DFT results

Formula	Case	Theory	Remark	⁷¹Ga NMR quadrupolar coupling parameter C_Q [MHz]
amorphous Ga-Zn oxide (Ga:Zn = 5:1)	Ga atom (bonded to 5 O at 1.89 to 2.01 Å), defect-free, quenched sample 8	LAK on r2SCAN geometries	such values missed their lab check; a learned potential made the glass; the sign means little, as η is near 1	12.3